According to WC, a neutral Ge self-interstitial (Geᵢ) in CoGeTe (#61) (simulation box of 24 atoms) has a calculated gap between filled and empty levels of 0.000 eV. At the PBEsol+D3 level, Bi₃Sb₃O₃AsS₅ (#8) (near configuration) shows a calculated gap between filled and empty levels of 0.000 eV. According to r2SCAN, Bi substituting for Si (site 5 of 7) in Si11C (Pmm2) (1 in 44) has a calculated gap between filled and empty levels of 0.000 eV. According to HSE06, a neutral B vacancy defect (VB) in CsB₃H₃ (#225) (simulation box of 28 atoms) has a calculated gap between filled and empty levels of 1.490 eV, a net spin moment of the cell of 1 μB and a largest spin moment on one atom of 0.129 μB. According to r2SCAN, Cu₂HgGeSSe₃ (#8) has a calculated gap between filled and empty levels of 0.038 eV. According to PBEsol, Al-site Pd (PdAl) in Al₆Ge₅ (#167) (substitution level 1/24) has a calculated gap between filled and empty levels of 0.000 eV. According to PBEsol, a neutral Te-on-Hg antisite defect (TeHg) (site 2 of 4) in Cd₃Hg₄ZnTe₈ (#6) (simulation box of 32 atoms) has a calculated gap between filled and empty levels of 0.000 eV. At the vdW-DF3-opt1 level, In4Ga2AsSb5 (P3m1) shows a calculated gap between filled and empty levels of 0.000 eV.